Simulation summary

crystal  space group  system  theory  E_surf [J m-2]
NiB  Cmcm  (001) surface, 10.4 Å film  DFT-PBEsol  2.8
chalcopyrite CuGaSe2  No. 122  (110) slab, 8.1-Å-thick slab  PBE+D3  0.6